Computed values

At the r2SCAN+rVV10 level, the reaction Ge-Ge + H2S → Ge-SH + H-Ge of one molecule with one Ge-Ge bond in GeSe with an amorphous structure (at one 2.72 Å bond picked as typical, with the attacked Ge bonded to 2 Se and 1 Ge, and the leaving Ge to 2 Se and 2 Ge at angles of 114°, 115° and 127° to the bond, before the molecule comes) (remark: a learned potential made the glass) shows a Bader effective charge of the Ge being attacked of 0.58 e and a partial charge (Bader) on the leaving Ge of 0.46 e.